- Ir₂Co (space group Immm, No. 71): DFT-r2SCAN bulk modulus 300 GPa
- CuHo₂KSe₄ (space group Cmcm, No. 63): DFT-r2SCAN bulk modulus 50 GPa
- NbTlB₂O₆ (space group Pna2₁, No. 33): DFT-r2SCAN bulk modulus 38 GPa
- SnHf₄₈Mg₁₅N₁₆ (space group Fmm2, No. 42): DFT-r2SCAN bulk modulus 125 GPa